Simulation summary

Formula  Space group  Case  Functional  Remark  Mean density of states in a window of roughly ±0.4 eV centred on EF [states/eV per atom]
Ti₂TaNbC₃ (titanium tantalum niobium carbide)  R3m, #160  neutral niobium self-interstitial (Nbᵢ), 28-atom simulation cell  r²SCAN+SOC  doubtful: the cell, or its vacuum, may be too small for this result  0.377